Computed values

formula  space group  system  functional  remark  result
TiN  Fm-3m  Sb migration by the vacancy mechanism, on Ti's site, paired with a vacancy of Ti  DFT-r2SCAN  -  Bader atomic charge of antimony in the transition-state configuration 2.26 e; local magnetic moment on Sb in the transition state 0 μ_B; relaxation volume at the saddle point 11.3 Å3; minimum Sb-N distance at the transition state 2.06 Å
cubic titanium carbide  Fm-3m  Sbᵢ diffusion  DFT-r2SCAN  -  Q_Bader(Sb), lowest-energy state -0.20 e; magnetic moment of Sb in the lowest-energy state 0 μ_B; relaxation volume in the lowest-energy state 27.5 Å3; minimum Sb-C distance in the ground state 2.14 Å; minimum Sb-Ti distance in the ground state 2.42 Å
Sb on Ta's site in amorphous Ta50N32O18  -  mean over sites  DFT-r2SCAN  a learned potential made the glass  QTAIM charge of Sb -0.11 e; atomic volume of Sb from Bader analysis 19.7 Å3; Sb magnetic moment 0 μ_B; nearest-neighbour distance from Sb 2.38 Å
orthorhombic rhodium silicide  Pnma  Sbᵢ diffusion, short axis b, intermediate axis a, long axis c  DFT-r2SCAN  -  Q_Bader(Sb), lowest-energy state 0.59 e; magnetic moment of Sb in the lowest-energy state 0 μ_B; relaxation volume in the lowest-energy state 25.3 Å3; minimum Sb-Rh distance in the ground state 2.57 Å; minimum Sb-Si distance in the ground state 2.78 Å
interstitial Sb in amorphous La₂O₃  -  charge state -1, ground-state site in each structural model, averaged over models  DFT-r2SCAN  a learned potential made the glass  QTAIM charge of Sb -0.59 e; net spin moment 0.0 μ_B
Si(100)-(2×1), with one H on each dimer atom  -  Sb atom (in Cl2Sb; bonded to 2 Cl, and to Si of the surface) of the adsorbed product of the step Si-H* + SbCl3 → Si-SbCl2* + HCl, coverage 0.85 per nm²  r2SCAN on r2SCAN+rVV10 geometries  the product may have lower forms  initial-state Bader charge of Sb (no core hole) 0.99 e
hexagonal niobium diboride  P6/mmm  Sb incorporated on the B sublattice  DFT-r2SCAN  -  q_Bader(Sb) -0.49 e; local magnetic moment on Sb 0 μ_B; trace of the relaxation volume tensor 21.4 Å3; shortest Sb-B interatomic distance 2.10 Å; shortest Sb-Nb interatomic distance 2.66 Å
hydroxylated α-Al₂O₃(0001) slab carrying 15.3 bridging OH groups per square nanometer of surface  -  Sb atom (in C4H10O2Sb; bonded to 2 O, and to O of the surface) of the adsorbed product of the step O-H* + Sb(OEt)3 → O-Sb(OEt)2* + EtOH, coverage 0.73 × 10¹⁴ cm⁻²  r2SCAN on r2SCAN+rVV10 geometries  the product may have lower forms  initial-state Bader charge of Sb (no core hole) 1.93 e
interstitial Sb in amorphous Ru₃₇Ta₃₇N₂₆  -  initially placed in the largest voids and relaxed, averaged over sites  DFT-r2SCAN  a learned potential made the glass  electrons lost by Sb at the lowest-barrier hop's transition state (Bader analysis) -0.03 e; Bader volume of Sb at the saddle point of the lowest-barrier hop 20.8 Å3; magnetic moment of Sb at the saddle point of the jump with the lowest migration barrier 0 μ_B; closest-atom distance from Sb at the transition state of the lowest-barrier diffusion hop 2.40 Å